DFT results

| Formula | Symmetry | Method | Remark | Enthalpy of formation [eV atom⁻¹] |
|---|---|---|---|---|
| MoPt3Al2 | P4/mmm | DFT (r2SCAN) | - | -0.7 |
| HfTiO | P3m1 | DFT (r2SCAN) | - | -1.9 |
| GaSi5 | P-6m2 | DFT (LDA) | doubtful: it includes the strain energy of another functional's geometry | 0.5 |
| LiHfRhGe | F-43m | hybrid DFT (HSE06) | - | -0.9 |
| BaGa2B2O7 | R32 | DFT (LDA) | doubtful: it includes the strain energy of another functional's geometry | -2.6 |
| Nb4AsP3 | C2 | DFT (r2SCAN) | - | -1.0 |
| YCrF6 | R-3 | DFT (r2SCAN) | - | -3.8 |
| BeZn2O3 | Imm2 | SCAN+rVV10 | - | -2.1 |
| LuScSi2O7 | C2 | rSCAN | doubtful: it includes the strain energy of another functional's geometry | -3.5 |
| Ni2TaAl3 | Cmmm | hybrid DFT (HSE06) | - | -0.4 |
| SnPt2S2Se4 | Cm | r2SCAN+SOC | doubtful: it includes the strain energy of another functional's geometry | -0.5 |
| L12 Fe3Ga | Pm-3m | DFT (PBEsol) | - | -0.1 |
| TiHfGe | P4/nmm | DFT (r2SCAN) | - | -0.4 |
| AgCuCdGeS4 | I-4 | hybrid DFT (HSE06) | - | -0.5 |
| TiTa2SiC4 | P3m1 | DFT (r2SCAN) | - | -0.2 |
| SnGeSeTe | P21/m | optB86b-vdW | - | -0.2 |